Calculated properties

We ran r2SCAN on IrAuZn₂ intermetallic (P4/mmm, no. 123) and found that its atomic volume is 14.4 A^3/atom.
We ran r2SCAN on Y₂Zn₄Al₃ intermetallic (Cmce, no. 64) and found that its number of electrons in occupied 4d states per Y atom is 2.5, its centroid of the occupied Y 4d PDOS (E_F = 0) is -2.02 eV, its number of electrons in occupied 3d states per Zn atom is 9.9, its centroid of the occupied Zn 3d PDOS (E_F = 0) is -7.60 eV, its number of electrons in occupied 3p states per Al atom is 2.9 and its centroid of the occupied Al 3p PDOS (E_F = 0) is -3.07 eV.